Simulation summary

We ran the study of doping limits (r2SCAN, against HSE06's band edges) on defect chalcopyrite CdGa₂Te₄ and found that its p-type pinning level E_pin − E_VBM is 0.38 eV and its n-type Fermi-level limit below EC is 0.50 eV.